First-principles data

## gas-phase dissociation ScCp2Br → ScCpBr + Cp
PBE0-D3(BJ)//ωB97X-D3(BJ) results
remark: not checked against measurements
dissociation energy at 0 K: 4.07 eV

## the gas-phase dissociation La(NEtMe)2(OH) → La(NEtMe)2 + OH
ωB97M-V//ωB97X-D3(BJ) results
remark: not checked against measurements
dissociation energy at 0 K: 5.34 eV